Q: What does r2SCAN+rVV10 give for MoCdInF6 in P312 (remark: doubtful: it relaxed to a cell whose proportions differ from the given one's by over 8%)?
A: The net magnetic moment μ is 0.33 μB per atom.

Q: What does WC give for tetragonal Cs2CaMgP2 in No. 115?
A: The computed minimum vertical band gap is 1.519 eV.

Task: estimate the DFT-PBEsol result for rhombohedral Zr3N2 in No. 166 (uniaxial strain ε = -2.4% along [1-100]).
Answer: cell volume per atom 14.0 Å3/atom

Task: estimate the DFT-r2SCAN result for orthorhombic CsNiH in No. 63.
Answer: density of states N(E) averaged over approximately E_F ± 0.2 eV 0.317 states/eV per atom

Q: What does DFT-PBEsol give for MgLu2GeO6 in R3 (on the lattice of MgIn2GeO6) (remark: without LO-TO splitting)?
A: The maximum zone-center phonon frequency (no LO-TO splitting) is 667 cm^-1.

Q: What does DFT (LDA) give for hexagonal KIrO2 in No. 194?
A: The m_e* is 1.10 m0.

Task: estimate the PBE0 result for hexagonal Cd2MnS3 in No. 186 ((11-20) biaxial strain, ε_∥ = +3%, ε_⊥ = 0) (remark: not the ground state).
Answer: net magnetic moment μ 0.83 μB per atom

Task: estimate the rev-vdW-DF2 result for rhombohedral GaZn2Ge in No. 160 (lattice fixed to that of GaAl2Ge).
Answer: density of states N(E) averaged over approximately E_F ± 0.2 eV 0.422 states/eV per atom and average electron speed at the Fermi level 10.42 10⁵ m/s